First-principles data

r²SCAN run on CaHfIr (P4/nmm), (100) facet, d_slab = 4.5 Å finished: mean distance to the nearest neighbour = 2.626 Å, distance between the film's outermost nuclei = 2.895 Å, shortest distance between two atoms = 2.487 Å
r²SCAN run on La2Cr2CSi2 (I4/mmm), (100) facet, d_slab = 9.9 Å finished: mean distance to the nearest neighbour = 2.280 Å, distance between the film's outermost nuclei = 8.376 Å, shortest distance between two atoms = 1.853 Å
r²SCAN run on Hf4NbN4 (I4/m), (001) facet, d_slab = 4.5 Å finished: mean distance to the nearest neighbour = 2.183 Å, distance between the film's outermost nuclei = 2.404 Å, shortest distance between two atoms = 2.173 Å
r²SCAN run on Ca2Mg3Zn (P63/mmc), (10-10) facet, d_slab = 5.3 Å finished: mean distance to the nearest neighbour = 3.078 Å, distance between the film's outermost nuclei = 3.804 Å, shortest distance between two atoms = 2.885 Å